Computed values

otherwise saturated H/Si(001)-(2×1) surface, reaction Ga(CH3)2* + H* → GaCH3* + CH4(g) (elimination from an adsorbed fragment; the group's CH3 leaves with the other site's H, and its Ga atom bonds to that site) at neighbouring atoms of two dimers in one row (Si-Ga(CH3)2 and Si-H), in-plane supercell area of 2.36 nm² by r2SCAN+rVV10 => length of the new Ga-Si bond in the product 2.46 Å